Computed values

* La2NiCu3As4 (space group P-4m2): r²SCAN CIE L* 77, a* coordinate in CIELAB color space 0.00, CIE 1976 b* coordinate 4, C* 4
* hafnium zirconium arsenide HfZrAs (space group #189): r²SCAN CIE L* 84, a* coordinate in CIELAB color space -5, CIE 1976 b* coordinate 13, C* 14
* intermetallic Ba3Pd4In4 (space group #217): r²SCAN CIE L* 74, a* coordinate in CIELAB color space -4, CIE 1976 b* coordinate 0.00, C* 4
* intermetallic MgPd4Cu (space group #12): r²SCAN CIE L* 81, a* coordinate in CIELAB color space 1, CIE 1976 b* coordinate 4, C* 4
* ScTi2NiIr2Al3 (space group Amm2): r²SCAN CIE L* 78, a* coordinate in CIELAB color space 2, CIE 1976 b* coordinate 2, C* 3
* yttrium palladium germanide Y4PdGe8 (space group #25): r²SCAN CIE L* 77, a* coordinate in CIELAB color space 0.00, CIE 1976 b* coordinate 2, C* 2
* Nb4BBi2 (space group I4/m): r²SCAN CIE L* 78, a* coordinate in CIELAB color space 2, CIE 1976 b* coordinate 3, C* 4
* CuSn2 (space group I4/mcm): r²SCAN CIE L* 92, a* coordinate in CIELAB color space 0.00, CIE 1976 b* coordinate 1, C* 1
* chromium nickel antimonide Cr3NiSb4 (space group #164): r²SCAN CIE L* 76, a* coordinate in CIELAB color space -3, CIE 1976 b* coordinate 4, C* 5
* CuGaAl6 (space group P4/mmm): r²SCAN CIE L* 93, a* coordinate in CIELAB color space 0.00, CIE 1976 b* coordinate -1, C* 1
* barium palladium telluride BaPd3Te2 (space group #12): r²SCAN CIE L* 64, a* coordinate in CIELAB color space -6, CIE 1976 b* coordinate -2, C* 6
* intermetallic Ag7Zn2GaSn2 (space group #65): r²SCAN CIE L* 90, a* coordinate in CIELAB color space 0.00, CIE 1976 b* coordinate 6, C* 6
* niobium phosphide Nb2P (space group #62): r²SCAN CIE L* 79, a* coordinate in CIELAB color space -1, CIE 1976 b* coordinate 3, C* 3
* intermetallic BaSrCa2Pd (space group #123): r²SCAN CIE L* 82, a* coordinate in CIELAB color space -7, CIE 1976 b* coordinate 18, C* 19
* ordered Ga0.625Al0.375 (space group #12): r²SCAN CIE L* 98, a* coordinate in CIELAB color space 0.00, CIE 1976 b* coordinate 0.00, C* 0.00
* intermetallic Hf2Ir3In2 (space group #166): r²SCAN CIE L* 73, a* coordinate in CIELAB color space -2, CIE 1976 b* coordinate 3, C* 3
* intermetallic BaPd6Au6 (space group #71): r²SCAN CIE L* 77, a* coordinate in CIELAB color space 2, CIE 1976 b* coordinate 6, C* 6
* LaYTeS (space group #160): r2SCAN+rVV10 CIE L* 61, a* coordinate in CIELAB color space 22, CIE 1976 b* coordinate 16, C* 27
* intermetallic In3Ga3Sn (space group #148): r²SCAN CIE L* 95, a* coordinate in CIELAB color space 0.00, CIE 1976 b* coordinate 0.00, C* 0.00
* calcium copper silicide Ca4Cu3Si (space group #25): r²SCAN CIE L* 77, a* coordinate in CIELAB color space -2, CIE 1976 b* coordinate 8, C* 9
* TiMoAs (space group P-62m): r²SCAN CIE L* 81, a* coordinate in CIELAB color space 1, CIE 1976 b* coordinate 1, C* 2
* intermetallic Sc2Pt4GaSn (space group #38): r²SCAN CIE L* 75, a* coordinate in CIELAB color space 3, CIE 1976 b* coordinate 4, C* 5
* Ca3Cu11 (space group Immm): r²SCAN CIE L* 82, a* coordinate in CIELAB color space 5, CIE 1976 b* coordinate 4, C* 6
* intermetallic TiNiRuGa (space group #216): r²SCAN CIE L* 76, a* coordinate in CIELAB color space 1, CIE 1976 b* coordinate -3, C* 3